Cd3In2O6 in R3m / PBEsol+D3 / ΔE_f: -1.44 eV/atom
HfSeS in P2/m / HSE06+D3(BJ) (remark: doubtful: it includes the strain energy of another functional's geometry) / enthalpy of mixing ΔH_mix from the P-3m1 end members HfS2 and HfSe2: 4.365 meV/atom
ordered Ga0.75Al0.25N in Amm2, +3% uniaxial deformation along [001] / HSE06 / theoretical energy gap: 3.37 eV; vs lab value: Ga0.75Al0.25N (alloy): optical gap = 4.2 eV (film, nanostructure, 10 K, approximate absorption edge, waveguide layer in GaN quantum dot heterostructure, photoluminescence excitation)
GeSi6C in P3m1, biaxially strained by +1% in the (0001) plane / PET-MAD-S 1.6 (machine-learned potential) / cell volume per atom: 18.2 Å³ per atom
Au3Sn in P63/mmc / revTPSS (remark: doubtful: it relaxed to a cell whose proportions differ from the given one's by over 8%) / N(E) within ~0.2 eV of E_F: 0.343 states/eV per atom
ordered MgTe0.25Se0.75 in Pm-3m / PBEsol+D3(BJ)-ATM / lowest optical-branch frequency at the BZ center (negative for an imaginary mode): 50.04 cm⁻¹
TiNbNi2Zn2 in P-3m1 / LDA / cell volume per atom: 12.7 Å³ per atom
Ag2SnSb2 in R-3m / r²SCAN / N(E) within ~0.2 eV of E_F: 0.468 states/eV per atom
Sb2SeS3 in Cm / HSE06+D3(BJ) / effective mass of electrons: 0.24 mₑ
scandium dioxide (ScO2) in C2/m, +1.5% uniaxial deformation along [100] / BLYP / strain energy: 1.628 meV/atom / uniaxial tensile stress (negative in compression): 3.181 GPa
VSb4 in C2/c / r²SCAN (remark: doubtful: it relaxed to a cell whose proportions differ from the given one's by over 8%) / ΔE_f: -0.04 eV/atom
Zr4TiIn in P4/mmm / HSE06 / cell volume per atom: 22.1 Å³ per atom